## the Σ89 (994)[1-10] symmetric tilt grain boundary in bcc W
PBEsol with spin–orbit coupling + Landauer transport results
remark: the same calculation in r2SCAN missed its lab check
resistance-area product: 1.47 fΩ m²
average reflection probability R: 53.3 %
Landauer conductance divided by cross-sectional area: 0.3633 ×10¹⁵ S/m²

## Σ3 [1-10] (11-1)/(-1-15) asymmetric tilt boundary in fcc iridium
PBEsol with spin–orbit coupling + Landauer transport results
remark: the same calculation in r2SCAN missed its lab check
resistance-area product: 0.532 fΩ m²
mean electron reflection probability for incidence from the (11-1) grain: 48.3 %
mean electron reflection probability for incidence from the (-1-15) grain: 51.7 %
Landauer conductance divided by cross-sectional area: 0.9391 ×10¹⁵ S/m²